Calculated properties

Calculations on an O atom (bonded to 2 In and 2 Zn; 3.89 Å from the defect) at interstitial H (charge +1; as a hydroxyl; nearest metals In at 2.6 Å, Zn at 2.6 Å, Ga at 2.7 Å, In at 2.8 Å and Zn at 2.8 Å) in amorphous InGaZnO₄ with a low mass density of 5.24 g cm⁻³ with r²SCAN (remark: not checked against measurements; a learned potential made the glass; without the cell's charged background, about 0.2 eV higher per unit of positive charge; with the core hole its sign may differ) yield an initial-state oxygen 1s core-electron binding energy minus its mean value in the film without defects of -0.08 eV and an initial-state oxygen 1s core-electron binding energy minus that of the same atom without the defect of 0.21 eV.